Computed values

## Ga7NAs6 [R3m], lattice fixed to that of Ga7NP6
DFT (LDA) results
average DOS within approximately ±0.4 eV of the Fermi level: 0.052 states/eV per atom

## YCuZnAl [R3m]
DFT-PBEsol results
remark: without LO-TO splitting
highest phonon wavenumber at q = 0 (without LO–TO splitting): 328 cm-1